When Lu1 O7 Sc1 Si2 (C2, no. 5) (+1.8% shear strain between [010] and [001]) is calculated with DFT (PBEsol), the conduction-band effective mass is 2.04 mₑ. We ran r2SCAN meta-GGA on CsLiTa2O6 (Fm-3m) and found that its conduction-band effective mass is 0.43 mₑ. We ran r2SCAN meta-GGA on the zirconium tungsten oxide ZrWO5 (Amm2, no. 38) (remark: doubtful) and found that its conduction-band effective mass is 0.31 mₑ. When intermetallic Ti4PdPt3Sn4 (P-43m, no. 215) is calculated with r2SCAN meta-GGA, the conduction-band effective mass is 1.26 mₑ. We ran DFT (PBEsol) on the indium tin niobium oxide InSn2NbO6 (P4/mmm, no. 123) (remark: doubtful) and found that its conduction-band effective mass is 0.43 mₑ. When the indium vanadium oxide InVO4 (I4_1/a, no. 88) (on the lattice of YVO4) is calculated with r2SCAN meta-GGA, the conduction-band effective mass is 1.12 mₑ. When Mg2Sc2AlGaO8 (Pm) (+1.6% uniaxial strain along [100], other dimensions held) is calculated with DFT-LDA, the conduction-band effective mass is 0.45 mₑ. When Ge1 Mg1 N4 Sn2 (C2, no. 5) (+4.5% shear strain between [001] and [010]) is calculated with PBE+D3 (remark: doubtful: the cell isn't fully relaxed), the conduction-band effective mass is 0.49 mₑ. We ran GLLB-SC on a 2D form of gallium sulfide GaS and found that its conduction-band effective mass is 0.37 mₑ. When S7 Se1 Sn4 (Pm, no. 6) is calculated with PBE+D3(BJ) (remark: doubtful), the conduction-band effective mass is 0.53 mₑ. When the rubidium potassium niobium oxide RbKNb2O6 (P4/mmm, no. 123) (+0.8% uniaxial strain along [001]) is calculated with DFT (PBE), the conduction-band effective mass is 0.37 mₑ. We ran rSCAN on lonsdaleite (C) (P63/mmc) (at 6 GPa) and found that its conduction-band effective mass is 0.37 mₑ. As measured, C (diamond, Fd-3m) at ambient pressure has an electron mass of 0.386 m_e (single crystal, conductivity, time-resolved cyclotron resonance). We ran GLLB-SC on O2 Si1 (P6_222, no. 180) (-1% uniaxial strain along [0001]) and found that its conduction-band effective mass is 0.57 mₑ. When O2 Si1 (amorphous) is measured, the electron mass is 0.5 m_e (film, tunnelling effective mass, thermally grown thin oxide, Fowler-Nordheim tunnelling). When rutile-type CaCl2 is calculated with DFT-LDA, the conduction-band effective mass is 0.89 mₑ. We ran DFT (PBEsol) on LiBiSn2O6 (R3) (at 4 GPa) and found that its conduction-band effective mass is 0.91 mₑ. We ran GLLB-SC on S1 Se2 Te1 Zn4 (P3m1, no. 156) (+2.4% biaxial strain in the (0001) plane) and found that its conduction-band effective mass is 0.14 mₑ. We ran DFT-LDA on the cadmium zinc telluride CdZn4Te5 (I-4m2, no. 119) (+1% uniaxial strain along [001]) and found that its conduction-band effective mass is 0.08 mₑ. We ran DFT (PBE) on tetragonal scheelite BiVO4 and found that its conduction-band effective mass is 1.13 mₑ. We ran DFT (PBEsol) on Ba3ZrTi2O9 (Pmm2) and found that its conduction-band effective mass is 0.70 mₑ. We ran DFT (PBE) on the tungsten molybdenum oxide W2MoO9 (P-3m1, no. 164) (+0.8% uniaxial strain along [0001]) (remark: doubtful: the gap is so narrow that the bands may be inverted) and found that its conduction-band effective mass is 0.21 mₑ. When YSc2AlN4 (Cm) (+1.5% biaxial strain in the (100) plane) is calculated with r2SCAN meta-GGA, the conduction-band effective mass is 0.32 mₑ. When the cadmium indium aluminum oxide CdInAlO4 (Imma, no. 74) is calculated with DFT (PBE), the conduction-band effective mass is 0.22 mₑ. When the indium gallium phosphide In3GaP4 (R3m, no. 160) (-0.8% biaxial strain in the (0001) plane) is calculated with LAK, the conduction-band effective mass is 0.15 mₑ. When Li2TaNbO6 (P4/m) is calculated with DFT (PBEsol), the conduction-band effective mass is 0.44 mₑ.